Calculated properties

reaction Ir(hfac)(CO)2* + O* → Ir(hfac)(CO)* + CO2* on Ir(111) precovered with 5.0 O per nm², 1.61 nm² cell, hfac: hexafluoroacetylacetonate / harmonic transition-state theory on RPBE//rev-vdW-DF2 (remark: the barrier may be far too high, as the path may not begin at the reactant's lowest pose; the barrier may be too low, as DFT didn't follow the whole path; DFT didn't follow the whole path; may be too fast, as any rise to the separated fragments isn't counted) / log₁₀(k1/s⁻¹), forward step, per site with θ = 1 for each adsorbed reactant, T = 200 °C -8.2 / log₁₀(k1/s⁻¹), forward step, per site with θ = 1 for each adsorbed reactant, T = 300 °C -4.4 / log₁₀(k1/s⁻¹), forward step, per site with θ = 1 for each adsorbed reactant, T = 400 °C -1.8
reaction AlH(N(CH3)2)* → AlH* + N(CH3)2* on Al/Cu-terminated θ-CuAl2(101) / harmonic transition-state theory on r²SCAN+rVV10//rev-vdW-DF2 (remark: the same calculation in rev-vdW-DF2 missed its lab check on barriers) / log10 kf(200 °C) in s⁻¹ 3.7 / log10 kf(300 °C) in s⁻¹ 5.4 / log10 kf(400 °C) in s⁻¹ 6.5 / log10 of the reverse rate constant in s⁻¹ at 300 °C, per site at unit coverages 5.8